Calculated properties

a-InGaZnO4 at a low density of 5.24 g/cm³, O atom (bonded to 2 In, 1 Ga and 1 Zn; 2.63 Å from the defect) at interstitial H (charge +1; as a hydroxyl; nearest metals Zn at 2.4 Å, In at 2.6 Å, Zn at 2.6 Å, Zn at 2.8 Å and In at 2.9 Å); r2SCAN (remark: not checked against measurements; a learned potential made the glass; without the cell's charged background, about 0.2 eV higher per unit of positive charge; with the core hole its sign may differ); O 1s binding energy shift in the initial-state approximation, relative to the O mean in the pristine film: 0.19 eV; initial-state contribution to the O 1s binding energy shift, referenced to the same atom with no defect present: 0.10 eV
substrate-free ZrO2 film with a thickness of 8 cation layers, cut parallel to the (011) plane of the polar Pca21 crystal, polar axis along c, under +1.5% biaxial strain, clean surfaces labeled by the as-cut polarization; r2SCAN+rVV10 (remark: not checked against measurements; the film left that phase as it relaxed, and what it became depends on the search); interlayer spacing between cation layers 7 and 8 (numbered from the positively polarized surface): 1.077 angstrom